DFT results

r2SCAN run on AlGa3O6 in No. 8 finished: formation energy per atom = -2.39 eV atom⁻¹